DFT results

Hg4SSe2Te [P-4m2] was studied in PBEsol, where its C44 equals 20.53 GPa, its ν_VRH equals 0.372, its polycrystalline longitudinal sound velocity equals 2.957 km/s, its transverse sound velocity v_t of the polycrystalline aggregate equals 1.334 km/s and its elastic Debye temperature θ_D equals 145.3 K.

CsHgInCl6 [P312] was studied in PET-MAD-S 1.6 (machine-learned potential), where its C44 equals 7.86 GPa, its ν_VRH equals 0.346, its polycrystalline longitudinal sound velocity equals 2.701 km/s, its transverse sound velocity v_t of the polycrystalline aggregate equals 1.310 km/s and its elastic Debye temperature θ_D equals 134.8 K.

CsInS2 [R-3m] was studied in MACE-MPA-0 (machine-learned potential), where its C44 equals 19.28 GPa, its ν_VRH equals 0.303, its polycrystalline longitudinal sound velocity equals 3.870 km/s, its transverse sound velocity v_t of the polycrystalline aggregate equals 2.056 km/s and its elastic Debye temperature θ_D equals 226.0 K.

TiAuIn [F-43m] was studied in WC, where its C44 equals 49.78 GPa, its ν_VRH equals 0.342, its polycrystalline longitudinal sound velocity equals 4.223 km/s, its transverse sound velocity v_t of the polycrystalline aggregate equals 2.070 km/s and its elastic Debye temperature θ_D equals 252.7 K.

Within PBEsol, GaIn4P2As3 [I-4m2] is found to have a C44 of 39.59 GPa, a ν_VRH of 0.289, a Vickers hardness (empirical model) of 4.604 GPa, a polycrystalline longitudinal sound velocity of 4.428 km/s, a transverse sound velocity v_t of the polycrystalline aggregate of 2.413 km/s and an elastic Debye temperature θ_D of 271.0 K.

La6MoS12 [R-3] was studied in PET-OMAD-S (machine-learned potential), where its C44 equals 10.34 GPa, its ν_VRH equals 0.354, its polycrystalline longitudinal sound velocity equals 3.480 km/s, its transverse sound velocity v_t of the polycrystalline aggregate equals 1.653 km/s and its elastic Debye temperature θ_D equals 188.3 K.

BaWS4 [I41/amd] was studied in HSE06, where its C44 equals 8.02 GPa.

Within PET-MAD-S 1.6 (machine-learned potential), BaPt3P [P4mm] is found to have a C44 of 52.37 GPa, a ν_VRH of 0.363, a polycrystalline longitudinal sound velocity of 3.620 km/s, a transverse sound velocity v_t of the polycrystalline aggregate of 1.678 km/s and an elastic Debye temperature θ_D of 209.4 K.

Within MACE-MPA-0 (machine-learned potential), Zr4TiZn [P4/mmm] (remark: doubtful: it relaxed to a cell whose proportions differ from the given one's by over 8%) is found to have a C44 of 59.42 GPa, a ν_VRH of 0.362, a polycrystalline longitudinal sound velocity of 4.595 km/s, a transverse sound velocity v_t of the polycrystalline aggregate of 2.138 km/s and an elastic Debye temperature θ_D of 260.5 K.

Within MACE-MPA-0 (machine-learned potential), AlSc4Zr [P4/mmm] is found to have a C44 of 51.96 GPa, a ν_VRH of 0.250, a polycrystalline longitudinal sound velocity of 5.388 km/s, a transverse sound velocity v_t of the polycrystalline aggregate of 3.112 km/s and an elastic Debye temperature θ_D of 363.0 K.

Within PET-OMat-S (machine-learned potential), TaRh2Ni [P4/mmm] is found to have a C44 of 149.6 GPa, a ν_VRH of 0.290, a polycrystalline longitudinal sound velocity of 5.507 km/s, a transverse sound velocity v_t of the polycrystalline aggregate of 2.995 km/s and an elastic Debye temperature θ_D of 412.7 K.

Within LDA, Ga2Al3Bi5 [I-4m2] is found to have a C44 of 32.59 GPa, a ν_VRH of 0.267, a polycrystalline longitudinal sound velocity of 3.441 km/s, a transverse sound velocity v_t of the polycrystalline aggregate of 1.940 km/s and an elastic Debye temperature θ_D of 205.1 K.